Calculated properties

| Formula | Symmetry | Theory | Result | experiment |
|---|---|---|---|---|
| CoCr2O4 spinel | - | r2SCAN+U | D_calc 5.18 g/cm^3; energy relative to competing phases -81 meV atom⁻¹ | density 5.14 g/cm³ (cubic) |
| Tl2C15F2 | Pm, no. 6 | r2SCAN+rVV10 | cell volume per atom 11.8 Å³ per atom | - |